Simulation summary

When a zinc dopant on a cobalt site in rhombohedral TlCoF₆ (#148) (sublattice concentration 1/4) is calculated with r2SCAN meta-GGA (remark: doubtful: the cell's symmetry or starting geometry may have kept it from a lower structure), the ΔE_sub is -0.42 eV.
When the monoclinic K₂HgSeTe(010) surface (#11) (9.1 Å thick layer) is calculated with DFT (PBEsol), the CBM depth below vacuum is 2.88 eV.
We ran optPBE-vdW on TaNi3 (Fmmm) and found that its density of electronic states g(E) within roughly 0.4 eV on either side of the Fermi level is 0.439 states/eV per atom.
We ran HISS on the (100) surface of Sr2Cu (I4/mcm) (11.4 Å film) and found that its density of electronic states g(E) within roughly 0.2 eV on either side of the Fermi level is 0.704 states/eV per atom.
When the (100) surface of Th2NBiO (I-4m2) (4.1 Å film) is calculated with DFT (PBEsol), the surface energy is 1.10 J/m^2.
We ran r2SCAN meta-GGA on an aluminum dopant on a tantalum site in AlB2-type tantalum diboride (#191) (dopant: Al, 5.56%) and found that its a is 3.079 Å, its unit-cell edge length c is 3.319 Å, its avg. dopant–NN distance (12 neighbors) is 2.399 Å and its per-atom volume change ΔV/V0 is -0.343 %.
When the tetragonal Cs₃H₂F(100) surface (#139) (8.7 Å thick layer) is calculated with DFT (PBEsol), the surface energy is 0.22 J/m^2.
When the hexagonal La₃Pd₂CuAl₃(101̄0) surface (#189) (6.3 Å thick layer) is calculated with HSE06 hybrid DFT, the computed band gap is 0.00 eV.
We ran r2SCAN meta-GGA on Pb substituting for Pt in Fe2Co2PtNi7 (P4/mmm) (1 in 4) and found that its ΔE_sub is 1.24 eV.
We ran optPBE-vdW on the tetragonal Pb₈Te(001) surface (#139) (10.0 Å thick layer) and found that its computed band gap is 0.00 eV.
We ran r2SCAN meta-GGA on a chromium dopant on an iron site in tetragonal Fe₂PtPdSi₂ (#99) (sublattice concentration 1/8) and found that its density of electronic states g(E) within roughly 0.4 eV on either side of the Fermi level is 0.503 states/eV per atom, its degree of spin polarisation around EF is -58.75 %, its net spin magnetisation per cell is 17.55 μB and its maximum atom-resolved spin moment is 2.538 μB.
We ran PET-OMat-S (machine-learned potential) on a neutral carbon self-interstitial in trigonal Ti₂C (dititanium carbide) (#164) (supercell of 27 atoms, under titanium-rich conditions) and found that its formation enthalpy is 0.41 eV.
When a slab model of the (101̄0) surface of MgLaCu₂ (approximately 8 Å thick, with Ag on the outermost Cu sites) is calculated with DFT-LDA, the density of electronic states g(E) within roughly 0.2 eV on either side of the Fermi level is 0.719 states/eV per atom.
When an iodine dopant on a sulfur site (site 5 of 7) in trigonal Cd₅Zn₃S₇Se (#156) (sublattice concentration 1/21) is calculated with r2SCAN meta-GGA, the ΔE_sub is 1.77 eV.
When neutral antisite zinc on the gallium sublattice in hexagonal BaZnGa (#194) (24-site supercell, all Δμ = 0 relative to the elemental phases) is calculated with DFT (PBEsol), the formation enthalpy is 0.48 eV.
We ran HSE06 hybrid DFT on a neutral vacant zinc site in trigonal MgCdZnSe₃ (#156) (54 atoms/cell) (remark: doubtful) and found that its net spin magnetisation per cell is 2 μB.
When rhombohedral Na₂PdCl₆ (sodium hexachloropalladate(IV)) (#148) is calculated with rSCAN (remark: doubtful: it includes the strain energy of another functional's geometry), the heat of formation is -1.23 eV atom⁻¹.
When Cu substituting for Ge in GeS2 (I-42d) (1 in 10) is calculated with HSE12s, the computed widest DOS gap near the Fermi level EF is 2.596 eV, the computed electronic gap between occupied and empty levels is 0.000 eV, the net spin magnetisation per cell is 1 μB and the maximum atom-resolved spin moment is 0.133 μB. In experiments on undoped GeS2 (phase not stated), the band gap is 3.4 eV.
When a neutral vacant silver site (next to 5 Ag, 1 Ru and 8 Sc) in tetragonal Sc₄RuAg₃ (#123) (32 atoms/cell) is calculated with r2SCAN meta-GGA, the density of electronic states g(E) within roughly 0.4 eV on either side of the Fermi level is 0.752 states/eV per atom.
When a neutral vacant gold site in tetragonal AuAgIn₄ (#123) (24-site supercell, all Δμ = 0 relative to the elemental phases) is calculated with rev-vdW-DF2 (remark: doubtful: it includes the strain energy of another functional's geometry), the formation enthalpy is 0.90 eV.
We ran r2SCAN meta-GGA on cubic YScIrZn (#216) and found that its density of electronic states g(E) within roughly 0.2 eV on either side of the Fermi level is 0.525 states/eV per atom and its average Fermi velocity is 5.789 10⁵ m/s.
When rhombohedral YTi₆Sn₄ (#166) is calculated with HSE06 hybrid DFT, the density of electronic states g(E) within roughly 0.4 eV on either side of the Fermi level is 0.831 states/eV per atom.
We ran AM05 on a rhenium dopant on a strontium site (17-fold site) in beta-strontium orthosilicate (#14) (sublattice concentration 1/16) and found that its net spin magnetisation per cell is 3.001 μB and its maximum atom-resolved spin moment is 2.440 μB.
We ran r2SCAN meta-GGA on a neutral O vacancy (site 2 of 6) in In2CrMnO6 (P1) (30-atom cell, from the pure elements) and found that its formation enthalpy is 4.40 eV.